Relaxed structures from a DFT study of Sn on Ga's site at the As core of the 30° Shockley partial in GaAs (F-43m)

They can include metastable forms and reference structures, such as a clean host or a free molecule. Learned potentials proposed many of the starting structures, and made any amorphous part.

The defect in the dipole's cell (As288Ga287Sn, charge +1), relaxed in r2SCAN:
576
Lattice="21.4436 -19.6645 0.9696 20.3312 19.6645 -0.8532 0 0 16.0337" pbc="T T T"
As 12.489 9.435 -0.369
Ga 28.725 10.219 -0.286
As 17.204 6.14 -0.191
As 24.155 6.121 -0.152
Ga 19.533 6.948 -0.151
Ga 26.462 6.934 -0.205
As 19.494 9.399 -0.164
As 26.428 9.386 -0.209
Ga 14.834 10.227 -0.239
Ga 21.813 10.209 -0.158
As 14.857 12.683 -0.207
Ga 24.118 13.476 -0.15
Ga 17.318 3.695 -0.124
Ga 24.226 3.67 -0.097
As 21.808 12.663 -0.122
Ga 17.191 13.492 -0.133
As 24.137 15.931 -0.076
Ga 22.032 0.397 0.046
As 17.253 15.946 -0.047
Ga 19.584 16.779 -0.02
As 12.965 -0.464 0.138
Ga 15.225 0.357 0.051
Ga 26.861 -2.857 0.237
Ga 12.987 -2.933 0.288
As 31.643 -3.582 0.394
Ga 10.73 -6.315 0.47
Ga 31.62 -6.061 0.493
As 10.756 -3.904 0.475
As 8.392 -7.011 0.596
Ga 6.099 -2.904 0.719
Ga 34 -2.805 0.86
As 6.139 -0.427 0.858
Ga 3.899 0.443 0.966
As 41.225 -0.423 1.099
Ga 38.935 0.412 1.16
As 4.213 2.886 1.204
As 34.163 -0.365 1.279
Ga 6.567 3.695 1.268
As 6.628 6.15 1.368
Ga 34.49 3.745 1.506
As 34.527 6.187 1.536
Ga 8.966 6.943 1.555
Ga 11.318 10.267 1.616
As 11.296 2.748 1.673
As 32.191 2.993 1.675
As 13.687 6.281 1.714
Ga 29.911 6.992 1.672
As 29.892 9.432 1.694
As 9.567 -0.64 1.762
Sn 13.742 3.678 1.805
As 27.624 6.133 1.791
Ga 16.073 6.981 1.807
As 16.01 9.426 1.785
As 22.965 9.389 1.843
Ga 18.343 10.226 1.839
Ga 25.275 10.199 1.804
As 25.263 12.651 1.835
As 18.447 2.851 1.912
As 25.386 2.854 1.911
Ga 20.764 3.674 1.921
Ga 27.684 3.677 1.85
As 20.686 6.125 1.863
Ga 23.002 6.937 1.854
As 18.344 12.677 1.875
Ga 20.666 13.491 1.893
As 23.222 -0.421 2.049
As 30.043 -0.408 1.955
Ga 25.524 0.402 2.009
As 20.712 15.945 1.977
Ga 23.027 16.775 1.958
As 16.289 -0.427 2.119
Ga 11.758 0.337 2.085
Ga 18.59 0.399 2.072
As 18.73 -16.789 2.209
Ga 21.04 -15.957 2.176
As 21.045 -3.688 2.191
Ga 16.412 -2.886 2.219
Ga 23.357 -2.872 2.193
As 21.104 -13.502 2.252
Ga 16.498 -12.672 2.312
Ga 23.422 -12.682 2.261
As 16.502 -10.222 2.336
As 23.447 -10.226 2.289
Ga 18.81 -9.409 2.291
Ga 25.769 -9.411 2.332
As 18.789 -6.956 2.275
As 25.765 -6.955 2.306
Ga 21.101 -6.141 2.258
As 14.117 -3.71 2.309
As 28.051 -3.677 2.284
Ga 30.372 -2.82 2.32
Ga 14.156 -6.167 2.353
Ga 28.09 -6.132 2.377
Ga 9.552 -3.029 2.409
Ga 32.171 0.653 2.377
As 30.443 -10.25 2.482
Ga 11.877 -9.447 2.467
As 11.862 -7.003 2.496
As 32.792 -6.926 2.534
Ga 7.234 -6.207 2.615
As 7.246 -3.762 2.67
Ga 35.135 -6.145 2.757
As 35.191 -3.689 2.842
Ga 7.483 0.41 2.751
Ga 37.548 -2.888 2.937
As 2.833 -0.425 2.975
Ga 0.548 0.421 3.036
As 37.791 -0.436 3.146
Ga 35.508 0.366 3.244
As 7.774 2.828 3.264
As 35.617 2.855 3.46
Ga 10.13 3.598 3.641
As 10.153 6.079 3.592
Ga 33.38 6.985 3.561
Ga 31.086 3.845 3.69
As 31.051 6.259 3.68
Ga 12.465 6.966 3.738
As 12.49 9.43 3.654
Ga 28.739 10.219 3.719
As 28.844 2.86 3.842
As 17.2 6.136 3.835
Ga 26.47 6.946 3.801
As 19.496 9.399 3.846
As 26.434 9.397 3.798
Ga 14.83 10.231 3.783
As 14.848 12.69 3.807
As 21.924 2.852 3.936
Ga 17.317 3.689 3.907
Ga 24.228 3.67 3.91
As 24.163 6.124 3.856
Ga 19.53 6.947 3.862
Ga 21.816 10.213 3.852
As 21.819 12.668 3.885
Ga 17.182 13.493 3.883
Ga 24.133 13.486 3.857
As 24.181 15.945 3.93
Ga 22.069 0.401 4.044
Ga 28.915 0.38 3.98
As 14.997 2.817 3.965
As 17.235 15.946 3.974
Ga 19.563 16.776 3.995
As 19.773 -0.421 4.067
As 26.629 -0.422 4.058
Ga 15.064 0.35 4.103
As 22.182 -16.782 4.174
Ga 17.578 -15.965 4.231
Ga 24.507 -15.95 4.186
As 17.58 -3.696 4.221
As 24.531 -3.692 4.22
Ga 19.882 -2.875 4.187
As 12.731 -0.448 4.212
As 17.639 -13.506 4.299
As 24.58 -13.496 4.269
Ga 19.947 -12.684 4.264
Ga 26.908 -12.679 4.333
As 19.964 -10.228 4.293
Ga 22.279 -9.41 4.29
As 15.328 -6.968 4.343
As 22.265 -6.956 4.272
Ga 17.632 -6.149 4.281
Ga 24.584 -6.144 4.295
Ga 12.94 -2.904 4.305
Ga 26.849 -2.866 4.253
As 13.05 -10.244 4.439
As 26.946 -10.219 4.351
Ga 15.349 -9.417 4.352
As 29.296 -6.929 4.408
As 31.659 -3.58 4.399
Ga 29.278 -9.4 4.461
Ga 10.671 -6.151 4.489
Ga 31.626 -6.06 4.5
As 10.635 -3.669 4.502
As 8.384 -6.997 4.604
Ga 6.168 -2.906 4.723
As 6.413 -0.441 4.821
Ga 34.041 -2.843 4.854
Ga 4.086 0.416 4.939
Ga 32.257 0.649 4.861
As 41.153 -0.424 5.129
Ga 38.865 0.415 5.203
As 4.241 2.873 5.204
As 34.381 -0.431 5.275
Ga 6.581 3.683 5.269
As 6.64 6.143 5.365
Ga 34.512 3.75 5.485
As 34.535 6.191 5.544
As 32.23 2.973 5.638
Ga 8.975 6.939 5.563
Ga 11.32 10.271 5.633
As 11.376 2.782 5.718
As 13.679 6.124 5.74
Ga 29.906 7.002 5.71
As 29.89 9.439 5.715
Ga 27.675 3.682 5.828
As 27.62 6.137 5.799
Ga 16.015 6.947 5.823
As 16 9.401 5.793
Ga 18.331 10.213 5.848
Ga 25.274 10.196 5.814
As 25.259 12.646 5.85
As 30.244 -0.351 5.948
As 18.458 2.855 5.932
As 25.379 2.854 5.921
Ga 13.698 3.666 5.864
Ga 20.77 3.674 5.934
As 20.689 6.124 5.872
Ga 23.003 6.936 5.86
As 22.965 9.387 5.852
As 18.345 12.667 5.88
Ga 20.666 13.488 5.897
Ga 18.605 0.402 6.045
Ga 25.486 0.401 6.048
As 20.718 15.943 5.975
Ga 23.033 16.78 5.952
As 16.314 -0.436 6.077
As 23.195 -0.424 6.077
As 18.715 -16.787 6.221
Ga 21.029 -15.955 6.188
As 21.041 -3.689 6.207
Ga 16.415 -2.89 6.218
Ga 23.353 -2.874 6.205
As 21.099 -13.5 6.261
Ga 16.503 -12.669 6.319
Ga 23.416 -12.674 6.272
As 16.503 -10.219 6.349
As 23.447 -10.219 6.298
Ga 18.811 -9.408 6.303
Ga 25.772 -9.403 6.343
As 18.788 -6.955 6.29
As 25.774 -6.946 6.314
Ga 14.162 -6.171 6.349
Ga 21.099 -6.142 6.27
As 14.121 -3.717 6.291
As 28.075 -3.658 6.288
Ga 30.401 -2.782 6.318
Ga 11.617 0.377 6.285
Ga 11.877 -9.45 6.442
As 11.865 -7.008 6.438
Ga 28.101 -6.118 6.384
As 30.447 -10.253 6.489
As 32.788 -6.923 6.547
Ga 7.229 -6.218 6.634
Ga 9.522 -3.015 6.627
As 7.225 -3.776 6.716
Ga 35.13 -6.142 6.779
As 35.176 -3.685 6.879
As 2.87 -0.417 6.915
Ga 7.347 0.435 6.948
Ga 37.527 -2.876 6.959
Ga 0.579 0.421 6.992
As 37.707 -0.418 7.202
As 9.51 -0.619 7.258
Ga 35.412 0.444 7.335
As 7.752 2.855 7.289
As 35.6 2.901 7.481
Ga 10.136 3.609 7.635
As 10.15 6.087 7.604
Ga 33.373 6.99 7.568
Ga 31.088 3.726 7.675
As 31.071 6.178 7.678
Ga 12.48 6.946 7.713
As 12.493 9.415 7.657
Ga 28.725 10.221 7.731
As 28.816 2.883 7.84
As 17.2 6.137 7.836
Ga 26.463 6.935 7.812
As 26.429 9.386 7.808
Ga 14.829 10.222 7.786
As 14.856 12.68 7.812
Ga 29.002 0.44 7.913
As 14.953 2.851 7.864
Ga 17.267 3.688 7.905
Ga 24.228 3.67 7.921
As 24.156 6.122 7.866
Ga 19.524 6.946 7.868
As 19.493 9.397 7.855
Ga 21.811 10.209 7.86
As 21.807 12.662 7.895
Ga 17.189 13.49 7.886
Ga 24.117 13.476 7.867
As 24.137 15.931 7.941
As 26.702 -0.41 8.034
As 21.923 2.85 7.951
As 17.253 15.944 7.971
Ga 19.583 16.778 7.998
As 19.729 -0.418 8.086
Ga 15.212 0.408 8.077
Ga 22.032 0.397 8.064
As 22.189 -16.784 8.173
Ga 17.578 -15.96 8.247
Ga 24.514 -15.952 8.183
As 17.565 -3.693 8.235
As 24.542 -3.684 8.226
Ga 19.869 -2.871 8.197
As 12.968 -0.461 8.164
As 17.638 -13.503 8.311
As 24.583 -13.498 8.268
Ga 19.947 -12.683 8.275
Ga 26.913 -12.689 8.334
As 19.968 -10.227 8.302
Ga 22.282 -9.408 8.3
As 22.271 -6.954 8.279
Ga 17.62 -6.147 8.293
Ga 24.59 -6.138 8.302
Ga 12.986 -2.925 8.308
Ga 26.861 -2.857 8.253
As 13.029 -10.224 8.447
As 26.947 -10.226 8.357
Ga 15.337 -9.417 8.362
As 15.313 -6.964 8.355
As 29.292 -6.932 8.417
As 31.643 -3.581 8.411
Ga 29.277 -9.404 8.466
Ga 10.73 -6.311 8.488
Ga 31.62 -6.06 8.512
As 10.757 -3.9 8.495
As 8.393 -7.01 8.613
Ga 6.099 -2.903 8.737
Ga 34 -2.805 8.878
As 6.138 -0.427 8.876
Ga 3.899 0.443 8.983
As 41.225 -0.424 9.116
Ga 38.935 0.412 9.177
As 4.215 2.886 9.22
As 34.164 -0.365 9.296
Ga 6.571 3.692 9.282
As 6.631 6.149 9.384
Ga 34.49 3.745 9.523
As 34.527 6.187 9.553
Ga 8.972 6.939 9.569
Ga 11.322 10.264 9.631
As 11.423 2.809 9.696
As 32.191 2.993 9.692
As 13.689 6.136 9.735
Ga 29.912 6.993 9.689
As 29.893 9.432 9.711
As 9.58 -0.624 9.782
Ga 13.735 3.681 9.814
As 27.625 6.133 9.808
Ga 16.018 6.953 9.822
As 16.003 9.406 9.802
Ga 25.275 10.2 9.821
As 18.438 2.857 9.928
As 25.389 2.854 9.928
Ga 20.753 3.673 9.938
Ga 27.686 3.677 9.867
As 20.684 6.124 9.88
Ga 22.999 6.937 9.87
As 22.964 9.389 9.86
Ga 18.33 10.217 9.856
As 18.342 12.671 9.892
As 25.264 12.652 9.852
Ga 20.662 13.488 9.91
As 30.043 -0.408 9.972
Ga 25.524 0.402 10.026
As 20.71 15.943 9.994
Ga 23.026 16.774 9.975
As 16.28 -0.419 10.133
As 23.223 -0.421 10.066
Ga 11.76 0.394 10.094
Ga 18.579 0.407 10.088
As 18.729 -16.79 10.226
Ga 21.038 -15.957 10.193
As 21.045 -3.688 10.208
Ga 16.409 -2.875 10.236
Ga 23.358 -2.872 10.209
As 21.103 -13.503 10.268
Ga 16.498 -12.672 10.329
Ga 23.42 -12.682 10.277
As 23.446 -10.226 10.306
Ga 18.81 -9.41 10.309
Ga 25.769 -9.41 10.348
As 18.791 -6.958 10.292
As 25.765 -6.955 10.322
Ga 21.101 -6.141 10.275
As 14.117 -3.708 10.326
As 28.051 -3.676 10.301
Ga 30.372 -2.819 10.337
As 16.502 -10.222 10.353
Ga 14.156 -6.165 10.37
Ga 28.089 -6.131 10.393
Ga 9.555 -3.015 10.425
Ga 32.171 0.654 10.394
As 30.445 -10.252 10.498
Ga 11.877 -9.446 10.484
As 11.862 -7.002 10.513
As 32.792 -6.928 10.551
Ga 7.235 -6.204 10.632
As 7.25 -3.759 10.686
Ga 35.135 -6.145 10.773
Ga 7.491 0.414 10.761
As 35.191 -3.69 10.859
Ga 37.548 -2.888 10.954
As 2.832 -0.425 10.991
Ga 0.547 0.42 11.053
As 37.791 -0.436 11.163
Ga 35.508 0.366 11.261
As 7.786 2.829 11.272
As 35.617 2.854 11.477
Ga 10.153 3.595 11.609
As 10.157 6.078 11.605
Ga 33.38 6.985 11.578
Ga 31.087 3.845 11.707
As 31.052 6.259 11.697
Ga 12.482 6.945 11.703
As 12.492 9.415 11.662
Ga 28.739 10.22 11.736
As 14.931 2.851 11.848
As 17.194 6.129 11.841
Ga 26.47 6.946 11.817
As 26.434 9.397 11.814
Ga 14.827 10.228 11.791
As 14.848 12.687 11.822
As 21.926 2.852 11.948
As 28.844 2.86 11.86
Ga 17.258 3.677 11.908
Ga 24.229 3.671 11.925
As 24.163 6.124 11.871
Ga 19.519 6.943 11.875
As 19.493 9.396 11.861
Ga 21.813 10.211 11.868
As 21.819 12.667 11.901
Ga 17.181 13.491 11.898
Ga 24.133 13.486 11.874
As 24.181 15.945 11.946
Ga 28.915 0.38 11.997
As 17.235 15.945 11.991
Ga 19.563 16.776 12.012
As 19.771 -0.42 12.08
As 26.629 -0.422 12.075
Ga 15.053 0.403 12.102
Ga 22.067 0.401 12.06
As 22.18 -16.783 12.19
Ga 17.577 -15.965 12.248
Ga 24.505 -15.95 12.199
As 17.581 -3.697 12.233
As 24.531 -3.692 12.237
Ga 19.882 -2.873 12.203
As 12.73 -0.44 12.215
As 17.639 -13.506 12.316
As 24.578 -13.496 12.284
Ga 19.947 -12.685 12.281
Ga 26.906 -12.678 12.344
As 19.964 -10.228 12.31
Ga 22.279 -9.411 12.307
As 22.265 -6.956 12.289
Ga 17.632 -6.15 12.297
Ga 24.584 -6.144 12.312
Ga 12.939 -2.892 12.318
Ga 26.849 -2.866 12.27
As 26.946 -10.219 12.366
Ga 15.349 -9.417 12.369
As 15.328 -6.968 12.358
As 29.296 -6.928 12.423
As 31.659 -3.579 12.415
As 13.05 -10.244 12.455
Ga 29.277 -9.398 12.471
Ga 10.671 -6.149 12.504
Ga 31.626 -6.058 12.514
As 10.637 -3.667 12.516
As 8.384 -6.996 12.621
Ga 6.168 -2.905 12.737
As 6.413 -0.44 12.83
Ga 34.041 -2.843 12.87
Ga 32.257 0.649 12.877
Ga 4.086 0.416 12.953
As 41.153 -0.425 13.146
Ga 38.865 0.415 13.22
As 4.24 2.874 13.217
As 34.381 -0.431 13.292
Ga 6.58 3.684 13.266
As 6.636 6.143 13.378
Ga 34.512 3.75 13.502
As 34.535 6.191 13.561
Ga 8.969 6.945 13.558
Ga 11.318 10.273 13.629
As 11.372 2.779 13.716
As 32.23 2.973 13.655
As 13.678 6.126 13.737
Ga 29.906 7.002 13.727
As 29.89 9.439 13.731
Ga 13.694 3.667 13.778
Ga 27.675 3.682 13.845
As 27.619 6.137 13.816
Ga 16.015 6.947 13.823
As 16 9.401 13.805
Ga 25.274 10.196 13.83
As 18.456 2.854 13.921
As 25.379 2.854 13.936
Ga 20.768 3.673 13.94
As 20.688 6.124 13.884
Ga 23.002 6.936 13.875
As 22.964 9.387 13.867
Ga 18.331 10.213 13.861
As 25.258 12.646 13.866
As 18.345 12.667 13.895
Ga 20.666 13.488 13.913
As 30.245 -0.35 13.966
As 20.718 15.943 13.991
Ga 23.033 16.78 13.968
As 16.312 -0.435 14.066
As 23.195 -0.424 14.092
Ga 18.603 0.402 14.058
Ga 25.486 0.401 14.065
As 18.715 -16.787 14.239
Ga 21.029 -15.955 14.205
As 21.041 -3.689 14.222
Ga 16.414 -2.889 14.225
Ga 23.353 -2.874 14.222
As 21.099 -13.5 14.279
Ga 16.504 -12.669 14.336
Ga 23.416 -12.674 14.287
As 23.448 -10.22 14.314
Ga 18.811 -9.408 14.32
As 18.788 -6.955 14.306
As 25.774 -6.946 14.331
Ga 21.099 -6.142 14.287
As 14.12 -3.715 14.302
As 28.075 -3.657 14.305
Ga 30.401 -2.782 14.335
Ga 11.617 0.376 14.284
As 16.504 -10.22 14.366
Ga 25.772 -9.403 14.358
Ga 14.161 -6.17 14.364
Ga 28.101 -6.117 14.4
As 30.444 -10.248 14.502
Ga 11.877 -9.45 14.458
As 11.865 -7.008 14.453
As 32.788 -6.921 14.56
Ga 9.522 -3.018 14.639
Ga 7.229 -6.218 14.65
As 7.224 -3.776 14.731
Ga 35.13 -6.141 14.792
As 35.176 -3.685 14.895
As 2.871 -0.417 14.93
Ga 37.527 -2.876 14.974
Ga 0.58 0.421 15.008
Ga 7.346 0.428 14.958
As 37.707 -0.418 15.219
As 9.512 -0.621 15.27
As 7.73 2.854 15.298
Ga 35.412 0.444 15.352
As 35.601 2.901 15.498
Ga 10.097 3.628 15.588
As 10.136 6.098 15.614
Ga 33.373 6.99 15.585
Ga 31.088 3.726 15.692
As 31.071 6.178 15.695
Ga 12.455 6.974 15.671
As 15.013 2.805 15.754
Ga 29.002 0.44 15.93
As 28.816 2.884 15.857
As 21.92 2.85 15.961
As 19.729 -0.42 16.099
As 26.701 -0.41 16.051
As 22.19 -16.783 16.189
Ga 24.515 -15.952 16.198
As 17.564 -3.691 16.246
As 24.541 -3.684 16.243
Ga 19.869 -2.873 16.213
Ga 17.579 -15.96 16.264
As 17.638 -13.502 16.328
As 24.583 -13.498 16.285
Ga 19.947 -12.683 16.292
Ga 26.913 -12.688 16.347
As 19.968 -10.227 16.319
Ga 22.282 -9.408 16.317
As 22.271 -6.954 16.296
Ga 17.62 -6.147 16.308
Ga 24.59 -6.138 16.319
As 26.947 -10.226 16.373
Ga 15.337 -9.416 16.378
As 15.313 -6.963 16.37
As 29.292 -6.932 16.434
As 13.029 -10.224 16.464
Ga 29.276 -9.403 16.48
